DFT results

## FeSi-type RuGe, uniaxially strained by +0.75% along [001]
r2SCAN results
density: 10.05 g/cm³
mean distance to the nearest neighbour: 2.452 Å
shortest distance from Ru to its first shell of neighbours: 2.452 Å
longest distance from Ru to its first shell of neighbours: 2.979 Å
mean transverse strain: -0.273 %

## L21 MnCo2Al, (001) in-plane biaxial strain of -0.75%
PBEsol results
density: 7.506 g/cm³
mean distance to the nearest neighbour: 2.430 Å
shortest distance from Al to its first shell of neighbours: 2.430 Å
longest distance from Al to its first shell of neighbours: 2.430 Å
strain normal to the (001) plane: 0.908 %

## Ti3TaCo4 (P4/mmm)
PBEsol results
density: 9.084 g/cm³
mean distance to the nearest neighbour: 2.509 Å
lattice constant a: 2.897 Å
lattice constant c: 12.20 Å
mean distance from the Ta site to its 8 nearest neighbours: 2.717 Å

## Ta3Ru2CN4 (P3m1)
r2SCAN results
density: 12.62 g/cm³
mean distance to the nearest neighbour: 2.141 Å
lattice constant a: 2.944 Å
lattice constant c: 14.25 Å
mean distance from the Ru site to its 6 nearest neighbours: 2.261 Å